## indium phosphide, Mg-P pair (Mg<sub>In</sub>–P<sub>In</sub>), charge 0, spin 1/2, about C1 symmetry, nucleus: P with 3 In at 2.56 to 2.57 Å and 1 P at 2.64 Å, with the most spin
PBEsol on HSE06 geometries results
remark: the isotropic part lacks core polarization; in a test radical the isotropic part was over 25% off the all-electron value
³¹P isotropic hyperfine interaction a<sub>iso</sub>: 611 MHz
anisotropic part of the ³¹P hyperfine tensor, (A∥ − a<sub>iso</sub>)/2: 85.1 MHz